Computed values

compound & symmetry & case & method & remark & result \\
\hline
Ta$_{6}$NbVC$_{4}$ & P3m1, No. 156 & neutral antisite vanadium on the Nb sublattice, 48-atom cell, from the pure elements & HSE06 & doubtful: it includes the strain energy of another functional's geometry & formation energy 0.44 eV \\
hexagonal MgB$_{2}$ & - & - & r2SCAN & - & density of states within about 0.4 eV of the Fermi level 0.221 states/eV per atom \\
ordered CuGaS$_{1.5}$Te$_{0.5}$ & C2, No. 5 & As atom occupying a S lattice site (site 1 of 2), 1 in 12 & r2SCAN & - & calculated gap between filled and empty levels 0.000 eV \\
CaSnSeS & I$\bar{4}$m2, No. 119 & - & vdW-DF2 & - & hole mass (harmonic mean over directions) 0.077 m_e; highest zone-centre vibration of the computed cell 197.3 cm⁻¹; energy of mixing from CaSnS2 and CaSnSe2 in the P4/mmm structure 9.600 meV/atom \\
PdNb2S4Se2 & C2/m & - & r2SCAN+D3(BJ)-ATM & - & density of states within about 0.2 eV of the Fermi level 0.164 states/eV per atom \\
CsMgI3 & P63/mmc & (10-10) surface, 7.0 Å film & PBEsol & - & electron affinity 1.77 eV \\
UCuC$_{2}$ & P4/nmm, No. 129 & - & PBEsol+SOC & - & net magnetic moment 0.16 μB/atom \\
cubic perovskite BaMoO3 & Pm-3m & Ca substituting for Mo, 1 in 8 & TM & doubtful: it includes the strain energy of another functional's geometry & substitution energy -2.03 eV \\
ordered Mg$_{0.4}$Cd$_{0.4}$Hg$_{0.2}$Te & C2, No. 5 & - & HSE06 & - & calculated widest gap near the Fermi level 1.838 eV; calculated gap between filled and empty levels 1.838 eV \\
SrAgGe3 & I4mm & - & PET-OMat-S (machine-learned potential) & - & bulk modulus 58 GPa \\
Hf$_{5}$CN$_{4}$(100) slab & C2/m, No. 12 & 18.5 Å film & PBEsol & - & surface energy 2.84 J/m2 \\
CoSn$_{4}$ & Ccce, No. 68 & - & HSEsol & - & density of states within about 0.2 eV of the Fermi level 0.314 states/eV per atom \\
BaHfS3 & Cmcm & - & PET-OMAD-S (machine-learned potential) & - & formation energy -1.81 eV/atom \\
YNpSb$_{2}$ & P4/mmm, No. 123 & - & optPBE-vdW & - & density of states within about 0.4 eV of the Fermi level 1.554 states/eV per atom; spin polarisation near the Fermi level 89.48 %; largest spin moment on one atom 3.752 μB \\
ordered GaSe$_{0.5}$S$_{0.5}$ & Cm, No. 8 & neutral antisite Ga on the Se sublattice (site 2 of 3), 36-atom cell, from the pure elements & optB88-vdW & doubtful: it includes the strain energy of another functional's geometry & formation energy 2.92 eV \\
Nb$_{2}$WCo$_{4}$Cu & Pmmm, No. 47 & - & PBEsol & - & volume 12.5 Å³/atom \\